Relaxed structures from a DFT study of an O vacancy holding one H in amorphous In-W oxide (In:W = 14:1)

They can include metastable forms and reference structures, such as a clean host or a free molecule. Learned potentials proposed many of the starting structures, and made any amorphous part.

A periodic cell (HIn56O95W4, charge +1), relaxed in r2SCAN:
156
Lattice="12.7153 0 0 0 12.7153 0 0 0 12.7153" pbc="T T T"
O 12.543 0.085 0.083
In 2.987 1.472 0.053
O 11.264 4.206 0.066
O 5.274 0.954 0.195
In 7.6 4.509 0.159
In 0.618 4.618 0.267
O 2.791 12.118 0.284
In 6.271 8.009 0.392
O 4.612 9.384 0.419
In 4.8 11.522 0.376
O 1.118 2.519 0.571
O 9.701 6.533 0.666
O 2.471 5.378 0.863
In 11.593 11.19 0.893
In 8.566 10.622 0.983
O 8.107 8.611 1.113
O 1.148 8.286 1.437
In 3.223 8.06 1.465
O 5.948 4.079 1.659
O 5.098 7.064 1.832
O 8.609 4.263 1.926
O 10.499 9.045 1.927
O 7.51 1.029 1.959
In 5.488 2.051 1.967
O 11.171 2.117 2.053
In 4.16 5.112 2.096
O 9.953 11.821 2.05
In 10.701 4.215 2.181
W 9.46 7.548 2.162
O 3.354 1.488 2.334
O 5.214 11.521 2.418
O 0.118 4.382 2.476
In 1.329 2.512 2.637
O 12.636 11.027 2.826
In 9.63 1.062 2.862
O 10.656 6.347 3.012
O 7.88 6.93 3.004
O 2.996 6.64 3.178
O 2.841 3.905 3.316
In 0.802 9.131 3.313
O 2.908 9.243 3.348
O 8.072 10.498 3.26
In 7.235 4.915 3.363
In 6.915 12.218 3.405
In 1.364 5.503 3.637
H 5.625 9.016 3.779
In 10.332 10.507 3.769
O 5.297 5.361 4.046
In 4.136 10.717 3.997
O 5.454 2.401 4.081
O 9.818 3.461 4.083
In 4.676 7.402 4.207
O 9.512 8.453 4.177
In 3.686 1.027 4.389
O 8.285 0.714 4.537
O 0.904 1.673 4.475
O 0.513 7.189 4.517
In 7.489 8.794 4.497
In 0.275 12.387 4.477
O 10.819 12.501 4.535
O 2.51 11.979 4.701
O 11.877 9.387 4.756
O 5.368 12.381 4.853
In 11.121 7.27 4.954
In 3.9 4.197 5.142
In 7.087 2.254 5.407
O 7.655 4.333 5.412
O 1.809 4.836 5.677
O 6.419 7.491 5.734
W 9.955 3.877 5.831
O 9.827 5.756 5.835
O 3.211 2.341 5.948
O 11.683 3.525 5.949
O 3.722 7.178 6.035
O 7.454 10.274 6.032
O 4.376 10.168 6.114
In 9.755 0.25 6.314
In 1.05 2.898 6.426
In 1.683 7.029 6.35
O 0.361 11.557 6.427
O 9.056 2.375 6.466
In 2.497 11.111 6.745
In 6.741 5.701 6.833
In 12.066 9.622 6.838
O 10.093 10.73 6.832
In 5.903 11.745 6.803
O 5.053 4.354 6.873
O 1.482 9.084 6.919
O 6.186 1.3 6.972
O 11.669 7.409 7.018
In 4.846 8.509 7.298
O 11.285 0.994 7.504
O 8.898 8.386 7.504
O 8.158 12.308 7.548
W 8.514 10.127 7.629
O 4.006 12.475 7.553
In 4.312 1.957 7.704
O 9.977 4.288 7.941
O 1.35 1.456 7.961
In 10.037 6.485 7.984
O 2.162 6.282 8.233
O 0.295 3.893 8.34
O 5.538 6.801 8.271
In 3.943 5.301 8.387
O 6.589 10.315 8.357
In 0.058 12.506 8.355
In 11.242 2.703 8.709
O 8.045 5.96 8.694
In 7.359 1.227 8.789
O 1.857 11.387 8.825
O 3.675 9.005 8.943
O 12.157 9.762 8.87
O 3.399 3.312 9.028
O 6.743 3.288 8.957
In 1.542 9.203 9.111
In 0.54 5.72 9.395
O 9.344 2.003 9.484
O 8.917 10.285 9.461
O 5.167 1.167 9.579
In 8.55 3.981 9.604
In 3.642 12.348 9.657
In 1.475 2.626 9.804
O 11.145 5.79 9.868
In 6.558 6.702 10.112
O 0.671 7.628 10.149
O 11.618 12.06 10.062
O 4.884 5.259 10.315
O 7.746 0.009 10.476
O 12.187 2.258 10.548
In 10.931 9.982 10.525
In 6.941 10.726 10.495
In 5.277 3.045 10.583
In 9.886 0.221 10.693
O 2.246 0.833 10.762
O 1.451 4.581 10.944
O 6.287 8.649 10.945
O 4.844 11.158 10.852
In 4.087 9.117 10.993
O 10.168 7.875 11.13
O 2.102 9.906 11.127
O 9.114 5.05 11.327
W 10.604 6.23 11.611
O 7.116 2.898 11.694
In 3.314 5.337 11.678
In 1.195 11.735 11.659
O 3.104 7.443 11.969
O 3.885 3.282 12.123
O 6.728 6.218 12.138
In 0.935 8.272 12.09
O 12.409 9.991 12.109
O 9.878 10.997 12.075
O 12.271 6.499 12.341
In 7.443 0.909 12.46
O 9.588 1.238 12.458
In 11.623 1.978 12.626
O 6.974 11.36 12.64

A periodic cell (HIn56O95W4, charge +1), relaxed in HSE06:
156
Lattice="12.7153 0 0 0 12.7153 0 0 0 12.7153" pbc="T T T"
O 12.526 0.067 0.039
In 3.009 1.483 0.065
O 11.294 4.167 0.082
In 7.604 4.521 0.148
O 5.286 0.947 0.223
In 0.627 4.581 0.27
O 2.821 12.14 0.325
In 6.269 7.993 0.375
O 4.627 9.387 0.421
In 4.819 11.521 0.404
O 1.133 2.49 0.607
O 9.707 6.543 0.658
O 2.479 5.331 0.852
In 11.581 11.191 0.876
In 8.569 10.59 0.973
O 8.088 8.599 1.116
O 1.157 8.285 1.427
In 3.234 8.081 1.469
O 5.943 4.08 1.664
O 5.096 7.06 1.815
O 8.605 4.281 1.912
O 10.47 9.03 1.935
O 7.517 0.995 1.954
In 5.515 2.055 1.971
O 11.106 2.101 2.042
O 9.946 11.784 2.047
In 4.162 5.118 2.093
In 10.704 4.198 2.17
W 9.452 7.53 2.162
O 3.383 1.507 2.36
O 5.212 11.51 2.445
O 0.129 4.371 2.483
In 1.374 2.521 2.663
In 9.612 1.012 2.841
O 12.637 11.031 2.814
O 10.656 6.36 3.005
O 7.89 6.915 2.999
O 2.999 6.65 3.159
O 2.855 3.925 3.32
In 0.789 9.135 3.292
O 2.877 9.276 3.317
O 8.065 10.494 3.286
In 7.24 4.911 3.361
In 6.914 12.208 3.42
In 1.37 5.511 3.625
H 5.606 9.007 3.789
In 10.331 10.487 3.764
O 5.294 5.342 4.039
In 4.121 10.704 4.009
O 5.504 2.351 4.073
O 9.849 3.568 4.09
In 4.698 7.377 4.186
O 9.502 8.449 4.183
In 3.734 1.011 4.391
O 8.295 0.721 4.523
O 0.874 1.67 4.469
O 0.507 7.177 4.518
In 7.499 8.817 4.542
In 0.272 12.381 4.474
O 10.818 12.466 4.538
O 2.522 11.99 4.716
O 11.883 9.386 4.75
In 11.115 7.278 4.947
O 5.375 12.347 4.87
In 3.885 4.203 5.149
In 7.109 2.245 5.418
O 7.642 4.332 5.408
O 1.801 4.816 5.658
O 6.41 7.482 5.709
W 9.965 3.907 5.835
O 3.234 2.332 5.93
O 9.815 5.778 5.857
O 11.681 3.561 5.964
O 3.687 7.177 5.983
O 4.351 10.157 6.134
O 7.45 10.285 6.077
In 9.792 0.268 6.313
In 1.663 7.025 6.341
O 9.079 2.395 6.435
In 1.042 2.895 6.421
O 0.359 11.554 6.427
In 6.723 5.712 6.815
In 12.065 9.62 6.849
In 2.482 11.118 6.75
In 5.878 11.728 6.817
O 5.042 4.38 6.863
O 1.478 9.075 6.937
O 10.105 10.731 6.862
O 6.19 1.29 6.975
O 11.631 7.436 6.998
In 4.736 8.467 7.284
O 11.327 1.043 7.466
O 8.879 8.437 7.56
O 8.233 12.346 7.562
O 3.996 12.467 7.565
In 4.304 1.933 7.699
W 8.524 10.177 7.665
O 1.365 1.466 7.953
O 9.982 4.307 7.951
In 10.015 6.513 7.975
O 2.15 6.237 8.193
O 5.506 6.803 8.252
In 0.064 12.536 8.341
O 0.298 3.886 8.357
In 3.932 5.274 8.392
O 6.617 10.431 8.391
In 11.245 2.714 8.713
O 8.016 5.967 8.67
In 7.359 1.226 8.787
O 1.844 11.394 8.818
O 12.152 9.689 8.889
O 3.397 3.293 9.009
O 6.756 3.274 8.988
O 3.656 8.998 8.962
In 1.531 9.216 9.126
In 0.551 5.709 9.404
O 9.345 2.023 9.468
O 8.909 10.312 9.49
O 5.156 1.168 9.571
In 8.557 4.001 9.578
In 3.64 12.347 9.663
In 1.48 2.613 9.802
O 11.151 5.85 9.849
O 11.529 12.056 9.957
In 6.529 6.712 10.088
O 0.768 7.595 10.17
O 4.865 5.258 10.308
O 7.73 0.031 10.485
O 12.197 2.243 10.54
In 10.937 10.017 10.52
In 6.922 10.747 10.511
In 5.287 3.035 10.583
In 9.861 0.236 10.657
O 2.255 0.817 10.778
O 1.456 4.568 10.947
O 6.265 8.646 10.933
O 4.827 11.161 10.869
In 4.082 9.118 11.007
O 10.158 7.883 11.137
O 2.109 9.914 11.14
O 9.14 5.046 11.308
W 10.602 6.255 11.593
O 7.094 2.895 11.736
In 3.308 5.335 11.675
In 1.252 11.729 11.726
O 3.125 7.44 11.997
O 3.882 3.269 12.09
O 6.744 6.22 12.104
In 0.937 8.273 12.094
O 12.422 9.999 12.103
O 9.892 10.982 12.09
O 12.255 6.484 12.322
O 9.594 1.221 12.427
In 7.45 0.912 12.467
In 11.616 1.963 12.624
O 6.986 11.355 12.641

A periodic cell (HIn56O95W4, charge -1), relaxed in r2SCAN:
156
Lattice="12.7153 0 0 0 12.7153 0 0 0 12.7153" pbc="T T T"
In 11.62 1.931 0.003
In 2.966 1.492 0.145
O 11.277 4.124 0.142
O 12.63 0.09 0.243
O 5.298 0.922 0.209
In 0.604 4.519 0.199
In 7.705 4.463 0.259
O 2.832 12.142 0.286
In 6.312 7.869 0.362
O 4.7 9.331 0.412
In 4.822 11.508 0.355
O 1.14 2.503 0.703
O 9.794 6.533 0.68
O 4.743 6.576 0.806
In 11.522 11.248 0.893
In 8.58 10.588 1.02
O 2.332 5.319 1.059
O 8.026 8.619 1.197
In 3.187 8.137 1.336
O 0.941 7.765 1.567
O 6.017 4.068 1.732
In 5.525 2.055 1.942
O 7.509 0.968 1.974
O 8.665 3.989 2.015
O 10.35 9.074 2.003
O 9.898 11.898 2.035
O 11.17 2.081 2.122
In 10.75 4.183 2.246
W 9.346 7.5 2.249
In 4.269 5.157 2.255
O 3.389 1.653 2.433
O 2.452 9.823 2.415
O 5.234 11.416 2.4
O 7.735 6.6 2.519
O 0.113 4.443 2.553
In 1.432 2.745 2.785
In 9.567 1.12 2.896
O 12.446 11.043 2.901
In 1.401 6.004 2.972
O 10.629 6.278 3.018
O 3.299 6.989 3.099
In 0.619 9.141 3.145
In 7.259 4.762 3.437
O 8.146 10.553 3.366
In 6.859 12.206 3.449
O 2.8 4.254 3.472
In 3.849 10.671 3.725
In 10.293 10.618 3.768
O 5.593 2.299 4.038
O 5.365 5.429 4.125
O 9.198 8.064 4.117
O 9.872 3.359 4.198
O 0.574 7.271 4.429
In 7.221 8.851 4.42
In 3.76 1.096 4.488
O 0.95 1.723 4.52
In 4.814 7.556 4.496
In 0.28 12.465 4.483
O 8.27 0.669 4.581
O 10.824 12.573 4.594
H 3.524 9.176 4.655
O 11.618 9.279 4.711
O 2.513 12.041 4.701
In 11.125 7.17 4.906
O 5.3 12.296 4.857
In 7.116 2.238 5.434
In 3.689 4.598 5.373
O 7.696 4.305 5.508
W 9.985 3.742 5.95
O 1.611 4.827 5.904
O 9.994 5.622 5.891
O 3.248 2.476 5.971
O 3.667 6.741 6.043
O 6.472 7.518 6.118
O 7.469 10.191 6.103
O 11.643 3.17 6.162
In 9.696 0.178 6.362
In 1.598 6.932 6.385
O 0.392 11.509 6.373
In 1.083 2.899 6.497
O 4.487 10.213 6.523
O 9.012 2.281 6.579
In 2.578 11.117 6.727
In 12.101 9.572 6.755
O 10.076 10.701 6.786
In 5.907 11.785 6.825
O 1.496 9.027 6.901
O 6.221 1.337 7.011
O 5.005 4.323 7.034
In 6.71 5.624 6.97
O 11.74 7.378 6.962
O 3.993 12.661 7.546
O 9.03 8.329 7.595
In 5.171 8.609 7.604
W 8.557 10.043 7.641
O 8.027 12.237 7.571
In 4.419 2.138 7.72
O 11.059 0.684 7.84
O 1.077 1.453 8.04
O 10.009 4.199 8.002
In 10.112 6.418 7.997
O 2.114 6.385 8.379
O 5.501 6.73 8.442
In 0.03 12.3 8.405
O 0.27 3.928 8.495
O 6.667 10.096 8.466
In 3.87 5.359 8.574
O 8.093 5.914 8.724
In 7.368 1.225 8.848
In 11.32 2.577 8.754
O 12.177 10.001 8.768
O 1.957 11.354 8.784
O 3.379 3.321 9.11
O 6.763 3.301 9.052
O 3.671 8.84 9.052
In 1.571 9.18 9.091
In 0.519 5.769 9.536
O 9.04 10.345 9.454
O 5.205 1.221 9.634
O 9.359 1.964 9.557
In 8.61 3.947 9.637
In 3.671 12.424 9.646
O 11.1 5.838 9.849
In 1.468 2.646 9.861
O 0.404 7.788 10.109
In 6.626 6.628 10.173
O 11.834 12.034 10.338
O 4.899 5.247 10.495
In 11.013 9.913 10.548
In 6.993 10.661 10.538
O 7.776 12.671 10.493
In 9.941 0.145 10.668
O 12.21 2.273 10.667
In 5.28 3.055 10.712
O 2.271 0.863 10.793
O 4.861 11.152 10.824
O 1.581 4.645 11.013
O 6.278 8.591 10.971
In 4.047 9.137 11.043
O 10.115 7.88 11.133
O 2.035 9.948 11.141
O 9.235 4.902 11.37
W 10.554 6.235 11.65
In 1.18 11.78 11.681
O 7.124 2.866 11.805
O 2.833 7.516 11.938
In 3.447 5.438 11.983
O 7.142 6.224 12.107
In 0.827 8.218 12.12
O 9.879 10.948 12.072
O 12.281 6.405 12.23
O 3.923 3.301 12.301
O 12.363 9.904 12.265
In 7.49 0.861 12.478
O 9.629 1.144 12.455
O 6.996 11.323 12.651

A periodic cell (HIn56O95W4, charge -1), relaxed in HSE06:
156
Lattice="12.7153 0 0 0 12.7153 0 0 0 12.7153" pbc="T T T"
In 11.608 1.907 0.005
O 12.6 0.056 0.181
O 5.306 0.916 0.246
In 2.991 1.505 0.176
O 11.307 4.061 0.171
In 0.608 4.476 0.202
In 7.711 4.469 0.251
In 6.306 7.86 0.336
O 2.862 12.163 0.345
O 4.704 9.33 0.412
In 4.841 11.506 0.38
O 1.16 2.475 0.747
O 9.79 6.551 0.653
O 4.747 6.568 0.797
In 11.518 11.219 0.874
O 2.322 5.308 1.048
In 8.577 10.557 1.011
O 8.003 8.602 1.199
In 3.19 8.14 1.331
O 0.934 7.77 1.557
O 6.012 4.068 1.745
O 7.513 0.936 1.981
In 5.548 2.06 1.959
O 8.665 4.017 2
O 10.327 9.061 1.991
O 9.902 11.856 2.021
O 11.128 2.049 2.125
In 10.756 4.156 2.246
W 9.342 7.484 2.239
In 4.274 5.17 2.257
O 2.446 9.803 2.42
O 5.228 11.422 2.426
O 3.418 1.674 2.464
O 7.755 6.591 2.53
O 0.119 4.435 2.559
In 1.454 2.753 2.817
In 9.559 1.057 2.877
In 1.399 6.009 2.946
O 12.456 11.028 2.884
O 10.625 6.29 3
O 3.303 6.997 3.078
In 0.619 9.129 3.142
In 7.261 4.757 3.434
O 8.145 10.552 3.375
O 2.803 4.278 3.468
In 6.864 12.195 3.468
In 10.295 10.588 3.749
In 3.83 10.668 3.713
O 5.64 2.271 4.041
O 5.367 5.427 4.116
O 9.198 8.072 4.1
O 9.891 3.455 4.197
O 0.57 7.254 4.42
In 7.231 8.854 4.439
In 3.808 1.083 4.492
O 0.917 1.711 4.52
In 4.832 7.553 4.477
In 0.274 12.451 4.486
O 8.289 0.675 4.575
O 10.822 12.515 4.596
H 3.537 9.202 4.676
O 11.625 9.28 4.71
O 2.532 12.049 4.706
In 11.115 7.179 4.896
O 5.332 12.298 4.882
In 7.141 2.232 5.448
In 3.689 4.598 5.37
O 7.676 4.308 5.502
W 10 3.777 5.943
O 1.632 4.8 5.927
O 9.965 5.655 5.905
O 3.27 2.463 5.95
O 3.661 6.734 5.989
O 11.661 3.261 6.134
O 6.457 7.533 6.144
O 7.483 10.198 6.119
In 9.71 0.188 6.358
In 1.621 6.918 6.369
O 0.409 11.493 6.37
O 9.047 2.302 6.541
In 1.085 2.881 6.497
O 4.477 10.214 6.551
In 2.586 11.122 6.728
In 12.113 9.562 6.761
O 10.084 10.712 6.846
In 5.907 11.778 6.841
O 11.688 7.407 6.942
O 1.49 8.999 6.911
O 6.228 1.361 7.027
O 4.998 4.335 7.036
In 6.686 5.64 6.955
O 9.003 8.364 7.635
In 5.166 8.619 7.625
O 8.041 12.261 7.57
O 4.011 12.657 7.562
O 11.142 0.765 7.724
In 4.407 2.13 7.716
W 8.555 10.072 7.659
O 1.136 1.445 8.036
O 10.019 4.21 8.003
In 10.087 6.442 7.984
O 2.111 6.335 8.351
O 5.472 6.729 8.444
In 0.033 12.318 8.386
O 0.262 3.904 8.521
O 6.646 10.141 8.465
In 3.864 5.335 8.578
O 8.067 5.913 8.703
In 11.313 2.579 8.77
O 12.197 9.969 8.778
O 1.954 11.362 8.771
In 7.348 1.233 8.861
O 3.37 3.306 9.1
O 6.776 3.297 9.106
O 3.664 8.84 9.07
In 1.571 9.19 9.094
O 9.354 1.962 9.536
In 0.527 5.749 9.532
O 8.995 10.362 9.476
O 5.191 1.233 9.639
In 8.624 3.962 9.612
In 3.669 12.429 9.646
O 11.098 5.9 9.821
In 1.47 2.624 9.86
O 0.481 7.753 10.117
In 6.599 6.617 10.159
O 11.709 12.05 10.237
O 4.874 5.242 10.497
In 11.004 9.97 10.529
In 6.964 10.67 10.539
O 7.74 12.688 10.505
In 9.885 0.156 10.676
O 12.219 2.255 10.668
In 5.284 3.055 10.724
O 2.281 0.841 10.819
O 4.844 11.16 10.84
O 1.573 4.636 11.023
O 6.26 8.582 10.96
O 10.103 7.912 11.112
In 4.039 9.144 11.051
O 2.043 9.964 11.148
O 9.259 4.917 11.344
W 10.539 6.284 11.615
In 1.257 11.776 11.749
O 7.098 2.86 11.856
In 3.434 5.44 11.986
O 2.832 7.529 11.964
O 7.134 6.212 12.082
In 0.82 8.208 12.116
O 9.877 10.937 12.085
O 12.243 6.392 12.214
O 12.365 9.901 12.232
O 3.916 3.296 12.287
In 7.478 0.86 12.496
O 9.611 1.145 12.453
O 7 11.312 12.651

A periodic cell (HIn56O95W4, charge +1), relaxed in r2SCAN:
156
Lattice="12.7153 0 0 0 12.7153 0 0 0 12.7153" pbc="T T T"
O 12.53 0.075 0.054
In 2.964 1.472 0.082
O 11.271 4.187 0.08
O 5.286 0.946 0.181
In 7.628 4.535 0.161
In 6.368 8.129 0.186
In 0.611 4.61 0.275
O 2.789 12.114 0.301
O 4.652 9.377 0.436
In 4.803 11.531 0.381
O 1.104 2.514 0.604
O 9.703 6.526 0.672
O 2.467 5.347 0.912
In 11.588 11.194 0.902
In 8.562 10.668 0.99
O 8.109 8.648 1.126
O 1.13 8.209 1.46
In 3.241 8.153 1.491
O 5.32 6.947 1.612
O 5.964 4.072 1.655
O 7.528 1.012 1.941
In 5.502 2.039 1.947
O 8.619 4.163 1.915
O 10.482 9.024 1.967
O 11.192 2.115 2.076
In 4.18 5.066 2.117
O 9.958 11.833 2.058
In 10.709 4.211 2.194
H 6.093 6.904 2.217
W 9.411 7.539 2.177
O 3.352 1.545 2.346
O 5.201 11.537 2.429
O 0.129 4.429 2.49
In 1.324 2.565 2.675
O 7.78 6.802 2.841
O 12.626 11.044 2.832
In 9.637 1.073 2.878
O 10.603 6.323 3.028
O 3.153 6.725 3.093
In 0.727 9.149 3.289
O 2.819 9.359 3.267
O 8.052 10.537 3.254
O 2.842 3.972 3.357
In 7.259 4.792 3.392
In 6.896 12.253 3.417
In 1.422 5.631 3.534
In 10.237 10.506 3.788
O 5.51 2.38 4.046
O 5.323 5.424 4.037
In 4.14 10.701 4.018
O 9.804 3.463 4.097
O 9.345 8.377 4.138
In 4.733 7.533 4.324
In 3.7 1.059 4.398
In 7.292 8.83 4.443
O 8.289 0.721 4.544
O 0.896 1.688 4.491
O 0.511 7.249 4.46
In 0.273 12.396 4.481
O 10.813 12.5 4.543
O 2.52 12.008 4.721
O 11.752 9.374 4.757
In 11.069 7.274 4.927
O 5.359 12.382 4.873
In 3.861 4.34 5.198
In 7.084 2.233 5.434
O 7.648 4.305 5.444
O 1.747 4.893 5.629
W 9.949 3.878 5.847
O 9.807 5.754 5.849
O 3.221 2.412 5.93
O 6.465 7.525 5.941
O 11.678 3.538 5.954
O 7.487 10.29 6.028
O 3.682 7.11 6.055
O 4.356 10.146 6.139
In 9.769 0.262 6.328
In 1.045 2.923 6.41
In 1.614 7.017 6.364
O 0.35 11.543 6.43
O 9.061 2.373 6.49
In 12.045 9.615 6.845
In 2.486 11.104 6.75
In 5.891 11.739 6.815
O 5.043 4.348 6.904
In 6.748 5.674 6.878
O 1.458 9.079 6.921
O 10.113 10.761 6.861
O 6.164 1.292 6.987
O 11.713 7.369 6.965
In 4.848 8.475 7.324
O 11.322 1.03 7.478
O 8.968 8.411 7.537
W 8.526 10.139 7.622
O 8.17 12.327 7.561
O 3.986 12.475 7.56
In 4.284 1.963 7.7
O 1.4 1.466 7.945
O 9.989 4.295 7.954
In 10.062 6.496 7.981
O 2.138 6.24 8.226
O 0.301 3.88 8.347
O 5.488 6.759 8.322
O 6.582 10.33 8.342
In 0.078 12.545 8.339
In 3.927 5.287 8.438
In 11.241 2.71 8.716
O 8.062 5.959 8.691
In 7.354 1.237 8.789
O 1.828 11.375 8.843
O 3.646 8.997 8.94
O 12.11 9.606 8.892
O 6.742 3.298 8.966
O 3.402 3.302 9.064
In 1.515 9.189 9.119
In 0.54 5.701 9.418
O 9.349 2 9.479
O 8.894 10.309 9.468
O 5.161 1.168 9.581
In 8.555 3.978 9.603
In 3.631 12.357 9.659
In 1.476 2.616 9.809
O 11.156 5.842 9.86
O 11.595 12.021 9.995
In 6.569 6.671 10.085
O 0.787 7.579 10.204
O 4.885 5.24 10.378
O 7.743 0.035 10.487
O 12.191 2.233 10.545
In 10.905 9.973 10.528
In 6.924 10.767 10.459
In 5.27 3.032 10.607
In 9.899 0.219 10.681
O 2.24 0.827 10.777
O 6.263 8.669 10.838
O 4.82 11.151 10.854
O 1.457 4.566 10.968
In 4.061 9.111 10.981
O 10.133 7.879 11.15
O 2.093 9.89 11.152
O 9.162 5.01 11.323
W 10.595 6.239 11.62
O 7.115 2.92 11.706
In 3.309 5.33 11.723
In 1.201 11.726 11.665
O 6.879 6.279 12.08
O 3.164 7.442 12.06
In 0.923 8.267 12.126
O 12.397 9.983 12.119
O 9.879 11.009 12.079
O 3.886 3.27 12.165
O 12.263 6.492 12.341
O 9.602 1.236 12.447
In 7.46 0.932 12.455
In 11.626 1.977 12.641
O 6.957 11.315 12.614

A periodic cell (HIn56O95W4, charge +1), relaxed in HSE06:
156
Lattice="12.7153 0 0 0 12.7153 0 0 0 12.7153" pbc="T T T"
O 12.53 0.064 0.034
In 2.979 1.479 0.095
O 11.297 4.155 0.1
O 5.307 0.934 0.204
In 7.633 4.55 0.155
In 6.36 8.114 0.173
In 0.62 4.581 0.278
O 2.822 12.133 0.334
O 4.656 9.373 0.433
In 4.824 11.527 0.401
O 1.12 2.493 0.64
O 9.706 6.543 0.662
O 2.483 5.298 0.902
In 11.588 11.197 0.89
In 8.573 10.635 0.981
O 8.082 8.638 1.132
O 1.131 8.219 1.439
In 3.236 8.169 1.481
O 5.339 6.942 1.617
O 5.953 4.07 1.67
O 7.542 0.98 1.935
In 5.526 2.04 1.944
O 8.612 4.179 1.906
O 10.439 9.013 1.98
O 11.134 2.103 2.071
In 4.183 5.076 2.128
O 9.96 11.795 2.053
In 10.709 4.197 2.185
H 6.126 6.896 2.2
W 9.391 7.522 2.178
O 3.38 1.569 2.367
O 5.205 11.523 2.446
O 0.141 4.424 2.493
In 1.368 2.58 2.699
O 7.777 6.777 2.819
O 12.644 11.043 2.816
In 9.625 1.021 2.853
O 10.592 6.337 3.021
O 3.147 6.735 3.063
O 2.797 9.38 3.238
In 0.718 9.145 3.269
O 8.055 10.545 3.284
O 2.85 3.997 3.372
In 7.255 4.785 3.392
In 6.894 12.25 3.429
In 1.42 5.637 3.531
In 10.222 10.488 3.789
O 5.571 2.304 4.033
O 5.312 5.408 4.045
In 4.13 10.683 4.019
O 9.833 3.578 4.108
O 9.31 8.361 4.141
In 4.752 7.517 4.291
In 3.744 1.046 4.401
O 8.307 0.725 4.528
O 0.872 1.685 4.484
O 0.501 7.243 4.455
In 7.282 8.865 4.497
In 0.277 12.388 4.466
O 10.82 12.47 4.537
O 11.744 9.37 4.74
O 2.535 12.017 4.725
In 11.048 7.286 4.918
O 5.361 12.341 4.883
In 3.829 4.368 5.223
In 7.115 2.219 5.442
O 7.629 4.301 5.442
O 1.724 4.877 5.625
O 3.245 2.406 5.915
W 9.961 3.908 5.856
O 9.792 5.778 5.876
O 11.676 3.568 5.971
O 3.639 7.083 5.988
O 6.427 7.524 5.954
O 7.471 10.314 6.079
O 4.321 10.129 6.158
In 9.82 0.277 6.32
In 1.036 2.908 6.41
In 1.585 7.006 6.359
O 0.351 11.539 6.417
O 9.087 2.39 6.459
In 2.472 11.113 6.745
In 12.042 9.612 6.843
In 5.844 11.71 6.822
O 5.027 4.358 6.908
In 6.72 5.68 6.867
O 11.669 7.403 6.947
O 1.448 9.062 6.929
O 10.124 10.75 6.863
O 6.185 1.265 6.986
In 4.733 8.406 7.288
O 11.361 1.065 7.455
O 8.94 8.467 7.597
O 8.286 12.365 7.592
O 3.972 12.48 7.562
In 4.299 1.951 7.689
W 8.537 10.201 7.66
O 1.394 1.471 7.942
O 9.995 4.312 7.965
In 10.031 6.528 7.974
O 2.126 6.205 8.2
O 5.441 6.744 8.318
In 0.08 12.55 8.328
O 0.304 3.878 8.367
O 6.624 10.469 8.385
In 3.907 5.252 8.456
In 11.251 2.716 8.722
O 8.026 5.96 8.671
In 7.37 1.226 8.785
O 1.829 11.379 8.822
O 3.634 8.982 8.946
O 12.119 9.603 8.895
O 3.397 3.275 9.046
O 6.763 3.271 8.997
In 1.51 9.204 9.121
In 0.545 5.697 9.431
O 9.359 2.02 9.474
O 8.901 10.342 9.499
O 5.157 1.166 9.569
In 8.567 3.994 9.583
In 3.633 12.359 9.659
In 1.479 2.602 9.807
O 11.154 5.899 9.842
O 11.539 12.038 9.933
In 6.536 6.674 10.066
O 0.836 7.571 10.204
O 4.872 5.22 10.377
O 7.735 0.058 10.503
O 12.203 2.234 10.548
In 10.922 10.013 10.52
In 6.915 10.789 10.485
In 5.286 3.013 10.61
In 9.881 0.233 10.655
O 2.247 0.808 10.787
O 6.245 8.664 10.833
O 4.806 11.153 10.865
O 1.464 4.562 10.972
In 4.057 9.112 10.982
O 10.131 7.896 11.154
O 2.1 9.899 11.154
O 9.18 5.02 11.305
W 10.59 6.269 11.602
In 3.311 5.318 11.725
In 1.251 11.724 11.724
O 7.098 2.921 11.752
O 3.883 3.245 12.13
O 6.875 6.273 12.052
O 3.178 7.435 12.068
In 0.92 8.27 12.114
O 12.413 9.995 12.113
O 9.899 10.999 12.093
O 12.249 6.479 12.317
O 9.614 1.221 12.425
In 7.476 0.939 12.465
In 11.626 1.964 12.643
O 6.972 11.301 12.618
